Calculated properties

| formula | case | functional | remark | result |
|---|---|---|---|---|
| Al-doped tetragonal ZrO2 (P42/nmc, 6.25% cation substitution, 1.56% of O sites vacant for charge compensation) with dopants sequentially filling adjacent cation planes perpendicular to the b axis of the polar phase | stress-free, Zr30Al2O63 cell | HSE06 | not checked against measurements | calculated energy band gap (counting any defect levels) 5.7 eV |
| Ce-doped polar orthorhombic ZrO2 (Pca2₁) with Ce on 6.25% of cation sites | (001) film at +2% biaxial strain, one quasi-random Zr30Ce2O64 cell, single domain, axis 1 the long one and 3 along the polarization as counted from fluorite | r2SCAN | not checked against measurements | elastic constant C11 201 GPa; elastic constant C22 348 GPa; elastic constant C33 340 GPa; elastic constant C23 108 GPa; elastic constant C13 58 GPa; elastic constant C12 57 GPa |
| H-passivated Si(100)-2×1 surface made up of H–Si–Si–H dimers | band of the twist of CH2 bonded to two C (one mode per cell) at the reacting site after the step Si-H* + Si(nPr)(OMe)3 → Si-Si(nPr)(OMe)2* + MeOH, 1.2 nm² cell | PBEsol | the product may have lower forms | ν̃_harm 1264 1/cm |
| dication [Pt(NH3)4]²⁺ in water | square planar, singlet | ωB97M-V/SMD//B3LYP-D4 with no outer waters | - | intrinsic atomic orbital partial charge on platinum 0.76 e; ⟨q_IAO(NH3)⟩ per ligand 0.31 e; highest IAO charge on any H atom 0.354 e |
| 3C-SiC | As_{Si} center, charge +1, no free-carrier scattering, 1e20 defects/cm³ | HSE06 (partly with r²SCAN force constants) + T-matrix and Boltzmann transport | the same calculation in r2SCAN missed its lab check on dopants that give free carriers | mean rate of pure mass-difference scattering of phonons by defects at 2 THz 0.21 ns⁻¹; mean rate of pure mass-difference scattering of phonons by defects at 3 THz 1.4 ns⁻¹; mean rate of pure mass-difference scattering of phonons by defects at 4 THz 6.4 ns⁻¹; mean rate of pure mass-difference scattering of phonons by defects at 6 THz 120 ns⁻¹; mean rate of pure mass-difference scattering of phonons by defects at 8 THz 120 ns⁻¹; mean rate of pure mass-difference scattering of phonons by defects at 12 THz 51 ns⁻¹ |
| As in place of one Ti atom 2.2 Å below the TiN(100) surface | - | BEEF-vdW on rescaled rev-vdW-DF2 geometries | the same calculation in rev-vdW-DF2 missed its lab check on pure metals | substitutional impurity formation energy (μ_As set by gaseous AsH3 minus 3/2 H2, μ_Ti by bulk solid Ti) 5.96 eV; segregation energy relative to the equivalent site 4.2 Å below the surface (negative if this site is favored) 0.04 eV |
| gas-phase dissociative ionization e⁻ + AlH2(OMe) → AlH(OMe) + H⁺ + 2 e⁻ | - | ωB97M-V//ωB97X-D3(BJ) | not checked against measurements | 0 K thermochemical limit for the reaction 17.10 eV |
| SiHCl adsorbed on the Ni(111) surface | - | optB88-vdW//rev-vdW-DF2 | the same calculation in rev-vdW-DF2 missed its lab check; some starts fell apart, so it may be short-lived | formation energy taking SiH4(g), HCl(g) and H2(g) as reference states -2.06 eV |
| shorted capacitor of wurtzite Al0.67Sc0.33N (0001) on Pt(111) and under Ti-ended TiN(111) | 8 cation planes thick, ordered alloy with zigzag chains of the rarer cation, fcc Pt and rock-salt TiN strained to fit the film, abrupt single-domain model | r²SCAN+rVV10 | not checked against measurements | lower principal strain of the bottom electrode to fit the film (positive if tensile) 1.3 %; higher principal strain of the bottom electrode to fit the film (positive if tensile) 1.8 %; lower principal strain of the top electrode to fit the film (positive if tensile) -5.6 %; higher principal strain of the top electrode to fit the film (positive if tensile) -5.1 % |
| hafnon (HfSiO4) | interstitial Cu (Cu_{i}) diffusion, path: the lowest for long-range travel along one line, charge +2 | r2SCAN | the supercell may bias an open shell's anisotropy; not checked against measurements | rate of change of the diffusion barrier with equibiaxial tensile strain in the (001) plane -27 meV/%; strain derivative of the migration barrier for uniaxial stress along [100] (tensile strain positive) -13 meV/% |
| Si-doped polar orthorhombic Hf0.5Zr0.5O2 (Pca2₁) with Si on 6.25% of cation sites | (111) film at -2% biaxial strain, one quasi-random Hf15Zr15Si2O64 cell, uniform polarization reversal through the tetragonal structure | r2SCAN | not checked against measurements; the tetragonal structure is distorted | ferroelectric switching barrier 8.3 meV per formula unit; ΔE between final and initial polarization states, E_final − E_initial, with dopants kept on their original sites 5.0 meV per formula unit; ½ΔP on switching, c-axis component 37.4 μC cm⁻² |
| fcc Ir(111) roughened by a half-monolayer strip of its own atoms between two straight steps | steps about 14.1 Å apart, 77 Å² surface cell | r2SCAN | not checked against measurements | k∥-conserving fraction of electron reflection 0.28; share of reflected electrons that change band 0.42 |
| K + La system (two neutral atoms in free space) | lowest electronic state found | scalar-relativistic r²SCAN | - | energy of the HOMO with the atoms 0.6 Å apart -2.75 eV; energy of the HOMO with the atoms 0.7 Å apart -4.08 eV; energy of the HOMO with the atoms 0.8 Å apart -3.94 eV; energy of the HOMO with the atoms 0.9 Å apart -3.57 eV; energy of the HOMO with the atoms 1 Å apart -2.69 eV; energy of the HOMO with the atoms 1.1 Å apart -2.88 eV |
| electron-impact ion-pair formation from gas-phase ReO3F giving ReO2F⁺ and O⁻ | - | B2GP-PLYP-D3(BJ)//ωB97X-D3(BJ) | not checked against measurements | 0 K thermochemical limit for the reaction 14.94 eV |
| amorphous Ga2O3 | Ga atom (bonded to 5 O; 3.38 Å from the defect) at an O vacancy holding two H (charge +2; as one H on metal and a hydroxyl; the missing O was bonded to 3 Ga; nearest metals Ga at 1.8 Å, Ga at 1.9 Å, Ga at 2.2 Å, Ga at 2.8 Å and Ga at 2.9 Å) | r2SCAN | such values missed their lab check; a learned potential made the glass | C_Q(⁷¹Ga) -17.0 MHz; electric-field-gradient (EFG) asymmetry η 0.80 |
| AlMe2Cl adsorbed on Ge(100)-(2×1), with one Cl on each dimer atom | coverage 0.78 per nm², intact | rev-vdW-DF2//r²SCAN+rVV10 | not checked against measurements; counts from the monomer, though the vapour can be largely dimers; at best metastable, as a reacted form is lower in r2SCAN+rVV10 | ΔE_ads (negative means binding) -0.48 eV |
| amorphous In-Ga-Zn oxide (In:Ga:Zn = 5:1:3) | O atom (bonded to 3 In; to 3 In and 1 Ga without the defect; 3.17 Å from the defect) at an O vacancy holding one H (charge +1; as H on metal; the missing O was bonded to 3 In and 1 Zn; nearest metals In at 1.9 Å, In at 2.5 Å, In at 2.5 Å, Zn at 2.6 Å and In at 3.3 Å) | r2SCAN | not checked against measurements; a learned potential made the glass; includes a lasting rearrangement of the glass; without the cell's charged background, about 0.2 eV higher per unit of positive charge; with the core hole its sign may differ | initial-state contribution to the O 1s binding energy shift from the average over O atoms in the defect-free film -0.10 eV; defect-induced initial-state shift in the O 1s binding energy of the same atom -0.07 eV |
| atomic N overlayer on the Al-Ni co-terminated (110) face of NiAl | 0.94 nm² cell | r²SCAN+rVV10//rev-vdW-DF2 | not checked against measurements; the surface itself rearranges | E_f per adsorbate at 6.4 nm⁻² (average, referenced to N2(g)) -0.28 eV; E_f per adsorbate at 10.7 nm⁻² (average, referenced to N2(g)) -0.29 eV |
| amorphous SiO2 with 4.1 OH per nm² | reaction O-H* + Zr(NMe2)4 → O-Zr(NMe2)3* + HNMe2 (with further changes of bonds; Zr(NMe2)4 = tetrakis(dimethylamido)zirconium), 1.45 nm² cell, gas at 10 Pa | transition-state theory on ωB97M-V//r²SCAN+rVV10 | r2SCAN+rVV10 missed its lab check on sticking probabilities; an upper limit; no saddle was found; one patch of a glass that a learned potential made; other bonds change too; the slab has a lower form | log10 of the site-normalized net reaction rate in s⁻¹ at 150 °C, with competing channels neglected 4.2; log10 of the site-normalized net reaction rate in s⁻¹ at 250 °C, with competing channels neglected 4.1; log10 of the site-normalized net reaction rate in s⁻¹ at 350 °C, with competing channels neglected 4.1; log10 of the site-normalized net reaction rate in s⁻¹ at 450 °C, with competing channels neglected 4.1 |
| thermal ALD of Rh on Rh(111) using Rh(CH2CHCH2)(CO)2 and (CH3)3CNH2 | doses: 10 Pa for 2 s then 100 Pa for 10 s, with 5 s purges | a mean-field microkinetic model on RPBE//rev-vdW-DF2 (worse than guessing on published processes) | this model missed its lab check; the model has no sink for the precursor's carbon, so any that stays limits growth; no growth of Rh, with solid C favoured; that may be false, as this functional puts deposition too far uphill | net growth per cycle (GPC) of Rh at 100 °C 0.00 atoms/nm² |
| SiClCH2CHCH2(ads) → SiCH2CHCH2(ads) + Cl(ads) on Si-terminated RhSi(011) (MnP type, axes b < a < c) | - | optB88-vdW//rev-vdW-DF2 | the same calculation in rev-vdW-DF2 missed its lab check | barrier height from the adsorbed reactant to the transition state 0.26 eV |
| reaction Ta(N(CH3)2)3(NH)* → Ta(HN(CH3)2)(N(CH3)2)2N* on N-terminated ε-TaN(10-11) | - | RPBE//rev-vdW-DF2 | this method puts whole depositions too far uphill | ΔE_r (each adsorbed species calculated separately) 0.24 eV |
| amorphous Ga-Zn oxide (Ga:Zn = 1:2) | O atom (bonded to 1 Ga and 3 Zn at 1.84 to 2.10 Å), defect-free, quenched sample 1 | r²SCAN with semicore states | such values missed their lab check; a learned potential made the glass | electric quadrupole coupling constant C_Q of the O-17 nucleus -2.01 MHz |
| amorphous In-Ga-Zn-O (In:Ga:Zn = 2:3:1) | In atom (neighbours O at 2.01, 2.08 and 2.10 Å; nearest metal In at 3.16 Å; 1.67 Å from the defect) with the most spin in its sphere at an O vacancy (charge +1; the missing O was bonded to 3 In; nearest metals In at 1.7 Å, In at 2.2 Å, In at 2.3 Å, Ga at 3.1 Å and Zn at 3.4 Å) | LAK on r²SCAN geometries | not checked against measurements; a learned potential made the glass; the isotropic part lacks core polarization; this form is never the stable one in HSE06 | a_iso(¹¹⁵In) 2880 MHz; smallest-magnitude principal value of the ¹¹⁵In hyperfine tensor 2788 MHz; principal ¹¹⁵In hyperfine coupling constant of intermediate magnitude 2795 MHz; A_max(¹¹⁵In) (hyperfine principal value of largest magnitude) 3059 MHz |
| low-density amorphous structure of InGaZnO4 at 5.24 grams per cubic centimetre | O atom (bonded to 1 In and 2 Ga; 3.53 Å from the defect) at interstitial H (charge +1; as a hydroxyl; nearest metals Ga at 2.5 Å, Zn at 2.5 Å, Zn at 2.9 Å, In at 3.1 Å and In at 3.4 Å) | HSE06 on r²SCAN geometries | such values missed their lab check; a learned potential made the glass | electric quadrupole coupling constant C_Q of the O-17 nucleus 6.67 MHz |
| clean bixbyite Y2O3(111) | 1.94 nm² cell | HSE06//r²SCAN+rVV10 | - | E_HOMO of the slab's top half (vs. vacuum level) -6.37 eV; conduction band edge of the slab's upper half on the absolute (vacuum) scale -1.99 eV |
| aluminum antimonide (AlSb) | Ge_{Sb} center | HSE06 + a hydrogenic model with r²SCAN's band mass | spin-orbit coupling matters here, and is left out; not checked against measurements | (0/1-) defect level above the top of the valence band 0.06 eV; (0/1-) defect level below the bottom of the conduction band 1.70 eV |
| Si-Si bond cleavage in SiHF2-SiH3 (a cluster model of silicon) by HF in aqueous solution | 3 further explicit waters, etchant at 1 mol/L, associative path | DLPNO-CCSD(T)/CBS//B3LYP-D4 plus ωB97M-V/SMD solvation | this method missed its lab check | ΔG of the reactant complex vs. separated reactants (25 °C) 25.9 kJ/mol; ΔG(separated reactants → TS1) for Si-F formation with 2 H transfers at 25 °C 36.0 kJ/mol; G(adduct intermediate) − G(separated reactants) at 25 °C 20.8 kJ/mol; G_TS2 − ΣG(isolated reactants) at 25 °C (cleavage of the Si–Si bond and transfer of H) 86.0 kJ/mol; ΔG(separated reactants → product complex) at 25 °C -90.9 kJ/mol |
| bare W(110) surface | ordered monolayer of the thiol C8H18S (R-SH → RS* + ½ H2, R = octyl), 3.54 molecules per nm², 1 per cell | rev-vdW-DF2 | this kind of calculation missed its lab check; such tilts were far too large | off-normal tilt of the molecular chains 51 deg |
| amorphous In-Ga-Zn-O (In:Ga:Zn = 1:3:6) | hydroxyl's H at interstitial H (charge +1) | HSE06 on r²SCAN geometries | such values missed their lab check, which had only other elements; a learned potential made the glass; some sites aren't minima in HSE06; some sites include a lasting rearrangement of the glass | average absolute value of C_Q(²H) across 15 sites 0.231 MHz; minimum magnitude of the ²H quadrupolar coupling constant C_Q over 15 sites 0.136 MHz; maximum magnitude of the ²H quadrupolar coupling constant C_Q over 15 sites 0.308 MHz; variability (1 SD) in the magnitude of the ²H QCC (C_Q) across 15 sites 0.060 MHz; ²H C_Q magnitude (mean of the 3 sites on O bonded to 1 Ga and 1 Zn) 0.258 MHz; ²H C_Q magnitude (mean of the 3 sites on O bonded to 1 In and 2 Zn) 0.212 MHz |
| amorphous Al2O3 film surface with an areal OH density of 7.2/nm² | reaction OH* + PhCOOH → C7H5O2* + H2O (PhCOOH = benzoic acid), 1.11 nm² cell, gas at 10 Pa | transition-state theory on rev-vdW-DF2//r²SCAN+rVV10 | this method missed its lab check on sticking probabilities; a lower path may exist; an unconfirmed saddle; one patch of a glass that a learned potential made; the slab has a lower form; with estimated vibrations | lg(k_rev/s⁻¹), T = 250 °C 12.1; decadic logarithm of the reaction probability per incident molecule at 250 °C 0.0 |
| Si(001)-(2×1)-Cl surface | reaction Ge2H6(g) + Cl* → GeH3* + GeH3Cl(g) (exchange with a surface group; the two bonds swap partners) at a surface Ge atom next to Si, 2.36 nm² cell | ωB97M-V//r²SCAN+rVV10 | not checked against measurements; a lower path may exist; includes a rearrangement after desorption | ΔE‡_overall, largest rise from any state to a subsequent one, desorption step included 2.13 eV |